Calculated properties

* Ba2InPuO6 (P-1, #2): r2SCAN meta-GGA magnetic polarization J 0.22 T
* Sr2La3CuFe4O15 (R-3m): r2SCAN+U magnetic polarization J 0.64 T, spin polarisation P(EF) 100 %
* K3Li2VF8 (P-3m1, #164): r2SCAN+U magnetic polarization J 0.12 T
* Zr6CuZn (Pm-3): r2SCAN meta-GGA magnetic polarization J 0.044 T, spin polarisation P(EF) -1 %
* HfZrMn4 (R3m, #160): r2SCAN meta-GGA magnetic polarization J 0.53 T, spin polarisation P(EF) 23 %
* TlBeMnTe3 (Cmcm, #63): r2SCAN+rVV10 magnetic polarization J 0.29 T, spin polarisation P(EF) 92 %
* Pb2MnV2O8(OH) (P21/m, #11): r2SCAN+U magnetic polarization J 0.24 T
* Y3Pd (Pnma, #62): r2SCAN meta-GGA magnetic polarization J 0.075 T, spin polarisation P(EF) 7 %
* C12H9EuN2O8 (Cc, #9): r2SCAN+rVV10 magnetic polarization J 0.21 T
* LaCoCuGe2 (I-4m2, #119): r2SCAN meta-GGA magnetic polarization J 0.23 T, spin polarisation P(EF) -1 %
* Ca2Rh3Bi4 (Fmmm, #69): r2SCAN meta-GGA magnetic polarization J 0.038 T, spin polarisation P(EF) 36 %
* NaLi2TiCl6 (P1, #1): r2SCAN+U magnetic polarization J 0.055 T
* GdY3Fe4O12 (Pm): r2SCAN+U magnetic polarization J 0.36 T
* Zr3MnB7 (Cmcm, #63): r2SCAN meta-GGA magnetic polarization J 0.18 T, spin polarisation P(EF) 23 %
* BaNiIO6 (P312, #149): r2SCAN meta-GGA magnetic polarization J 0.089 T
* TaVMn2 (Pmma, #51): r2SCAN meta-GGA magnetic polarization J 0.10 T, spin polarisation P(EF) 4 %